Computed values

- Sn2In2AgAu7 (space group C2/m), substitutional Ga impurity at the Sn site, on 1 of 4 sublattice sites: HSE (remark: doubtful) D(E) averaged from about 0.4 eV below to about 0.4 eV above E_F 0.306 states/eV per atom
- Pt4Ca3Si2 (010) surface (space group C2/m), 8.5 Å thick film: r2SCAN+SOC D(E) averaged from about 0.2 eV below to about 0.2 eV above E_F 0.462 states/eV per atom
- ZnSn2O3 (space group Pmn2_1): HSE optical transition energy (median) 5.050 eV
- AlCu4, (110) thin film, slab thickness ca. 12 Å, Miller indices {210} in the underlying cubic lattice, Ni substitution at the outermost Cu positions: r²SCAN D(E) averaged from about 0.2 eV below to about 0.2 eV above E_F 0.410 states/eV per atom
- Mn2Co3Al (space group Cmmm), (010) surface, 17.8 Å film: r²SCAN theoretical E_g 0.0 eV
- AlGa5Mn6 (space group Cmmm): PET-OMat-S (machine-learned potential) (remark: without LO-TO splitting) highest Γ-point phonon frequency 306 cm-1
- GaY2Si2 (space group P4/mbm), substitutional Zn impurity at the Ga site, on 1 of 6 sublattice sites: r²SCAN substitution energy E_sub 0.0 eV
- ordered Ba0.8Sr0.2Zn (space group P4/mmm): HSE theoretical E_g 0.0 eV